Calculations on Ga_Si-Si_C in 4H-silicon carbide (4H polytype, charge 0, spin 1/2, on the hexagonal site of Si and the quasi-cubic site of C, about Cs symmetry, nucleus: C with 4 Si at 1.87 to 1.89 Å, 3.1 Å from the atom with the most spin) with HSE yield a principal ¹³C hyperfine value (smallest in size) of 5.26 MHz, a principal ¹³C hyperfine value (middle in size) of 5.48 MHz, a principal ¹³C hyperfine value (largest in size) of 13.8 MHz and a core-polarization part of the isotropic ¹³C hyperfine coupling of -2.91 MHz. With HSE, we obtain for Be_C-Ge_C in cubic diamond (carbon) (charge -1, spin 1/2, about C3v symmetry, nucleus: C with 3 C at 1.51 to 1.52 Å and 1 Ge at 1.80 Å, 1.8 Å from the atom with the most spin, mean of 3 alike) a principal ¹³C hyperfine value (smallest in size) of 7.54 MHz, a principal ¹³C hyperfine value (middle in size) of 7.63 MHz, a principal ¹³C hyperfine value (largest in size) of 16.3 MHz and a core-polarization part of the isotropic ¹³C hyperfine coupling of -2.25 MHz.